With SevenNet-l3i5 (machine-learned potential), we obtain for H substituting for F in wurtzite LiF (P63mc) (1 in 18) an energy of substitution of 5.56 eV.